DFT results

formula & case & functional & remark & Ga 2p binding energy relative to the average for gallium in the defect-free film [eV] \\
\hline
low-density amorphous InGaZnO$_4$ (4.75 g/cm³) & Ga atom (neighbours O at 1.79, 1.82, 1.85 and 1.95 Å; nearest metal Zn at 3.12 Å), pristine, quenched model 4 & r²SCAN ΔSCF & not checked against measurements; a learned potential made the glass & 0.23 \\